Formula  Space group  System  Functional  Result  experiment
MnPdCaGe₂  I4̄m2  -  r2SCAN meta-GGA  lattice constant a 4.195 Å; lattice constant c 10.64 Å; density 6.147 g/cm³; mean distance to the nearest neighbour 2.658 Å; shortest distance between two atoms 2.511 Å  -
Bi₂Se₃  P2₁/m  -  HSE06 hybrid DFT  lattice constant a 7.545 Å; lattice constant b 4.146 Å; lattice constant c 10.38 Å; density 6.697 g/cm³; mean distance to the nearest neighbour 2.820 Å; β of the conventional cell 89.29 °  Bi2Se3 (R-3m): density 7.27 g/cm³ (solid at its melting point)
In₃Sc₂YSe₆  C2/m  Pb(In) center (site 1 of 2), sublattice concentration 1/9  r2SCAN meta-GGA  lattice constant a 6.892 Å; lattice constant b 11.99 Å; lattice constant c 8.114 Å; mean distance from the doped site to its 6 nearest neighbours 3.259 Å; change in volume per atom 0.295 %  -
Cd2SnSiAs4  I-42m  Ag substituting for Cd, 1 in 8  r2SCAN meta-GGA  lattice constant a 5.784 Å; lattice constant c 12.38 Å; mean distance from the doped site to its 4 nearest neighbours 2.563 Å; change in volume per atom -0.740 %  -
Hf3Zr2C2N3  C2/m  Ti substituting for Zr, 1 in 6  r2SCAN meta-GGA  lattice constant a 5.617 Å; lattice constant b 3.241 Å; lattice constant c 13.32 Å; mean distance from the doped site to its 6 nearest neighbours 2.244 Å; change in volume per atom -1.243 %  -
pyrochlore iridate Ir₂Lu₂O₇  -  P(O) center (next to 4 Lu), sublattice concentration 1/28  r2SCAN meta-GGA  lattice constant a 10.19 Å; mean distance from the doped site to its 4 nearest neighbours 2.484 Å; change in volume per atom 3.765 %  -
Cr2GaC  R-3m  -  DFT (PBEsol)  lattice constant a 2.837 Å; lattice constant c 18.86 Å  -
ordered Mg₂.₅Zn₀.₅N₂  Pmmn  C(N) center (6-fold site), sublattice concentration 1/16  r2SCAN meta-GGA  lattice constant a 6.775 Å; lattice constant b 7.030 Å; lattice constant c 5.152 Å; mean distance from the doped site to its 6 nearest neighbours 2.210 Å; change in volume per atom 1.059 %  -
Au4In5Sn3  Cm  Ga substituting for In (site 3 of 5), 1 in 15  r2SCAN meta-GGA  lattice constant a 8.070 Å; lattice constant b 4.669 Å; lattice constant c 15.55 Å; mean distance from the doped site to its 4 nearest neighbours 2.758 Å; change in volume per atom -0.811 %  -
Cr2C  R-3m  P substituting for C, 8.33% P  r2SCAN meta-GGA  lattice constant a 2.827 Å; lattice constant c 12.86 Å; mean distance from the doped site to its 6 nearest neighbours 2.258 Å; change in volume per atom 2.405 %  -
Al₃PdZr₂  R3̄m  Ta(Zr) center, sublattice concentration 1/8  r2SCAN meta-GGA  lattice constant a 5.317 Å; lattice constant c 12.56 Å; mean distance from the doped site to its 16 nearest neighbours 3.086 Å; change in volume per atom -1.459 %  -
Fe₃LaGe₂  P6₃/mmc  -  DFT (PBEsol)  lattice constant a 3.998 Å; lattice constant c 13.96 Å  -
Bi3Sb2Te2  C2/m  -  r2SCAN meta-GGA  lattice constant a 15.77 Å; lattice constant b 4.478 Å; lattice constant c 7.539 Å; density 7.486 g/cm³; mean distance to the nearest neighbour 3.004 Å; β of the conventional cell 110.2 °  -
InSc₂Mg  C2/m  -  r2SCAN meta-GGA  lattice constant a 6.478 Å; lattice constant b 6.474 Å; lattice constant c 4.279 Å; density 4.239 g/cm³; mean distance to the nearest neighbour 3.133 Å; mean distance from Mg to its 12 nearest neighbours 3.168 Å  -
GeTi3O8  P2/m  H substituting for O (site 1 of 4), 6.25% H  r2SCAN meta-GGA  lattice constant a 4.582 Å; lattice constant b 2.929 Å; lattice constant c 9.163 Å; mean distance from the doped site to its 3 nearest neighbours 2.069 Å; change in volume per atom 0.578 %  -
Ca2BeN2  I4/mmm  O substituting for N, 1 in 10  r2SCAN meta-GGA  lattice constant a 3.555 Å; lattice constant c 11.48 Å; mean distance from the doped site to its nearest neighbour 1.498 Å; change in volume per atom -0.114 %  -
Al₃Mo₄  I4/mmm  Ga(Al) center (next to 8 Al and 6 Mo), sublattice concentration 1/15  r2SCAN meta-GGA  lattice constant a 3.235 Å; lattice constant c 20.46 Å; mean distance from the doped site to its 14 nearest neighbours 2.909 Å; change in volume per atom -0.026 %  -
gamma-GaSe  -  Ta(Se) center (site 1 of 2), x_Ta = 7.14%  rev-vdW-DF2  lattice constant a 3.837 Å; lattice constant c 22.63 Å; mean distance from the doped site to its 3 nearest neighbours 2.661 Å; change in volume per atom -3.479 %  -
Zr4SnC2Sb  Amm2  -  r2SCAN meta-GGA  lattice constant a 14.31 Å; lattice constant b 3.409 Å; lattice constant c 5.926 Å; density 7.229 g/cm³; mean distance to the nearest neighbour 2.508 Å; mean distance from Sb to its 12 nearest neighbours 3.215 Å  -
GaScO₃  R3  -  r2SCAN meta-GGA  lattice constant a 5.151 Å; lattice constant c 14.71 Å  -
InZnLaMg  F4̄3m  Hg(In) center, x_Hg = 12.5%  r2SCAN meta-GGA  lattice constant a 7.314 Å; mean distance from the doped site to its 8 nearest neighbours 3.140 Å; change in volume per atom -0.346 %  -
ordered Mg₀.₄Cd₀.₆Se₀.₄Te₀.₆  Cm  Sb(Te) center (site 2 of 3), sublattice concentration 1/9  r2SCAN meta-GGA  lattice constant a 14.94 Å; lattice constant b 4.378 Å; lattice constant c 11.04 Å; mean distance from the doped site to its 4 nearest neighbours 2.776 Å; change in volume per atom -0.181 %  -
In2Ga2AsSb3  P3m1  Te substituting for As, 1 in 4  r2SCAN meta-GGA  lattice constant a 4.454 Å; lattice constant c 14.52 Å; change in volume per atom 2.233 %  -
PbClBr  Pnma  Bi(Pb) center, sublattice concentration 1/8  HSE06 hybrid DFT  lattice constant a 8.028 Å; lattice constant b 4.534 Å; lattice constant c 10.14 Å; mean distance from the doped site to its 9 nearest neighbours 3.348 Å; change in volume per atom 6.396 %  -
CuRaB₂O₅  C2  -  r2SCAN meta-GGA  lattice constant a 6.532 Å; lattice constant b 9.221 Å; lattice constant c 4.186 Å  -
Nb4VC2N3  Amm2  -  r2SCAN meta-GGA  lattice constant a 2.827 Å; lattice constant b 2.961 Å; lattice constant c 25.48 Å  -
beta-Y2Si2O7  C2/m  Ag substituting for Si, 1 in 6  r2SCAN meta-GGA  lattice constant a 7.001 Å; lattice constant b 9.104 Å; lattice constant c 4.744 Å; mean distance from the doped site to its 4 nearest neighbours 1.984 Å; change in volume per atom 2.627 %  -
Bi₂Si₃O₉  P6₃/m  -  r2SCAN meta-GGA  lattice constant a 6.844 Å; lattice constant c 9.510 Å  -
Fr₅HF₄  I4/m  -  HSE06 hybrid DFT  lattice constant a 9.905 Å; lattice constant c 6.267 Å; density 6.439 g/cm³; mean distance to the nearest neighbour 3.098 Å; shortest distance between two atoms 3.089 Å  -
SnTaS₃Se  P3m1  -  r2SCAN+D3(BJ)  lattice constant a 3.549 Å; lattice constant c 12.00 Å  -
ordered Sn₀.₅Ge₀.₅Se₂  P1  -  r2SCAN meta-GGA  lattice constant a 6.555 Å; lattice constant b 6.556 Å; lattice constant c 8.604 Å  -
ordered Hf₀.₈Zr₀.₂S₂  P3̄m1  -  r2SCAN+D3(BJ)  lattice constant a 3.638 Å; lattice constant c 29.34 Å  -